Calculated properties

According to WC, AsIn6PSb4 (No. 156) (superlattice with a 1 + 1 repeat) has a ΔE_f of -0.09 eV per atom. According to r²SCAN, AsBiCd4Cl2 (No. 156) (superlattice with a 1 + 1 repeat) has a near-Fermi-level density of states (DOS, window half-width ≈ 0.4 eV) of 0.160 states/eV per atom. According to PBEsol, ordered Ta0.5Nb0.5C (No. 187) has a ΔE_f of -0.23 eV per atom. At the PBE+D2 level, a 2D sheet of ClZr shows an E_vac − E_F of 3.88 eV. At the PET-OMat-S (machine-learned potential) level, Cd2MgSeTe3Zn (No. 25) (superlattice with a 2 + 2 repeat) shows an average volume per atom of 32.3 Å³ per atom. At the PBE level, ordered Hf0.5Zr0.5O2 (No. 51) (superlattice with a 2 + 2 repeat) shows an average ε_∞ of 4.259. At the LAK level, AgAuCu2Sn2 (P4/mmm) (2 + 2 superlattice) shows a near-Fermi-level density of states (DOS, window half-width ≈ 0.4 eV) of 0.316 states/eV per atom. At the LDA level, HfSe2Te2Ti (No. 156) shows an average volume per atom of 24.3 Å³ per atom. According to BLYP, theta-NTa has a near-Fermi-level density of states (DOS, window half-width ≈ 0.4 eV) of 0.060 states/eV per atom. At the HSE06 level, a 2D sheet of PtSSe (2L, θ = 180°, S atop Pt) shows a calculated minimum direct band gap of 1.744 eV. At the PBE level, AsBaPPt2Sr (No. 156) (superlattice with a 1 + 1 repeat) (remark: doubtful: it includes the strain energy of another functional's geometry) shows a ΔE_f of -0.99 eV per atom. According to r2SCAN+rVV10, a sheet of Bi2Te2S (two layers, parallel, Te over S) has an ionization energy of 5.44 eV. At the SevenNet-l3i5 (machine-learned potential) level, AlNa6SnZn (No. 12) (superlattice with a 2 + 2 repeat) shows an incompressibility of 17 GPa. At the PBE+rVV10L level, a sheet of InGaSSe (two layers, parallel, Se over a hollow) (remark: doubtful) shows an EA of 4.97 eV. At the LDA level, a 2D sheet of PtSe2 (bilayer, 0° twist, Se over deeper-lying Se) shows a calculated minimum direct band gap of 0.743 eV. At the PBEsol level, BaCaO6Zr2 (No. 38) shows an average volume per atom of 14.3 Å³ per atom.